First-principles data

compound  space group  case  theory  remark  ω_max(Γ) [cm^-1]
A15 V3Pt  Pm-3n  +1.6% biaxial strain in the (001) plane  MEAM (force field)  without LO-TO splitting  263